First-principles data

Ru [P63/mmc], (0001) cleavage through a layer of interstitial H, hydrogen sheet concentration 3.95/nm², equivalent to 1 in every 4 primitive planar cells, neutral supercell, split at an interlayer distance of 2.13 Å by RPBE on rescaled r2SCAN geometries -> change in the relaxed work of separation per H atom (its segregation energy from the crystal to the new surface, negative if it embrittles) -0.92 eV, relative change in the relaxed work of separation (from the pure crystal's) -11.7 %